Simulation summary

trigonal Ti3S2Se4 (#156), ε_biax = +0.5% in the (0001) plane by LDA => density of states within about 0.2 eV of the Fermi level 0.321 states/eV per atom, energy relative to the unstrained cell 0.430 meV/atom, mean in-plane stress, positive in tension 0.790 GPa
tetragonal intermetallic Au2PdSn (#119) by TM => density of states within about 0.2 eV of the Fermi level 0.435 states/eV per atom, mean Fermi velocity 7.556 10⁵ m/s
tetragonal intermetallic TaMo5Ir2 (#115) by HSE06 => density of states within about 0.2 eV of the Fermi level 0.767 states/eV per atom
Ag3Al5 (P-6m2) by optB86b-vdW (remark: doubtful) => density of states within about 0.2 eV of the Fermi level 0.345 states/eV per atom
tetragonal intermetallic Rh5Pt (#123), in the unit cell of Pd5Pt by HSEsol (remark: doubtful: it relaxed to a cell whose proportions differ from the given one's by over 8%) => density of states within about 0.2 eV of the Fermi level 1.036 states/eV per atom
rhombohedral tin triphosphide (SnP3) (#166) by PBEsol+D3(BJ) => density of states within about 0.2 eV of the Fermi level 0.224 states/eV per atom
hexagonal Zr3Si5 (zirconium silicide) (#189) by MS0 => density of states within about 0.2 eV of the Fermi level 0.497 states/eV per atom
Cr2AlB (P63/mmc), +0.8% uniaxial strain along [11-20] by optB86b-vdW => density of states within about 0.2 eV of the Fermi level 0.878 states/eV per atom
tetragonal intermetallic Au2AgCuIn2 (#115) by PBEsol+SOC => density of states within about 0.2 eV of the Fermi level 0.381 states/eV per atom
trigonal Hf2TiSe3Te3 (#156), P = 2 GPa by rev-vdW-DF2 => density of states within about 0.2 eV of the Fermi level 0.299 states/eV per atom
rhombohedral MgCdPd3Si (magnesium cadmium palladium silicide) (#160), uniaxial strain ∥ [1-100]: +1.6%, transverse dimensions constant by r2SCAN+rVV10 => density of states within about 0.2 eV of the Fermi level 0.203 states/eV per atom
tetragonal intermetallic ZnAu2Al (#123), in the unit cell of MgAu2Al by r²SCAN => density of states within about 0.2 eV of the Fermi level 0.249 states/eV per atom, mean Fermi velocity 12.65 10⁵ m/s, Drude plasma energy (mean over directions) 8.348 eV, Drude plasma energy (in the basal plane) 8.278 eV, Drude plasma energy (along c) 8.486 eV, resistivity times mean free path, ρλ (mean over directions) 9.827 10⁻¹⁶ Ω m²